First-principles data

Calculations on BaZr$_{2}$O$_{5}$(001) in #63 with DFT-r2SCAN yield a surface energy per unit area of 1.0 J m-2.